{"compound": "tetragonal PtAl₅", "space_group": "I4/mcm, #140", "method": "PET-MAD-S 1.6 (machine-learned potential)", "remark": "without LO-TO splitting", "highest zone-center phonon [cm-1]": 471}
{"compound": "hexagonal PrAuSn", "space_group": "P6₃mc, #186", "method": "DFT-PBEsol", "density of states within about 0.2 eV of the Fermi level [states/eV per atom]": 2.525, "spin polarisation near the Fermi level [%]": 94.13, "largest spin moment on one atom [μB]": 1.982}
{"compound": "monoclinic PdGeS₄", "space_group": "P2/m, #10", "system": "at p = 2 GPa", "method": "vdW-DF-C09", "remark": "without LO-TO splitting", "highest zone-center phonon [cm-1]": 352}
{"compound": "hexagonal SrAlGa₄", "space_group": "P6/mmm, #191", "method": "PET-OMAD-S (machine-learned potential)", "bulk modulus [GPa]": 49}
{"compound": "SrIrRhO6", "space_group": "P312", "method": "MVS", "magnetic moment [μB/atom]": 0.23}
{"compound": "monoclinic TiNbTaN₃", "space_group": "Cm, #8", "method": "DFT-PBEsol", "remark": "without LO-TO splitting", "highest zone-center phonon [cm-1]": 628}
{"compound": "monoclinic ordered ZrTe₀.₇₅Se₀.₂₅", "space_group": "C2, #5", "method": "DFT-HSE06", "remark": "without LO-TO splitting", "highest zone-center phonon [cm-1]": 239}
{"compound": "rhombohedral Hf₂V₃Mn", "space_group": "R3̄m, #166", "method": "SCAN", "volume [Å³/atom]": 15.3}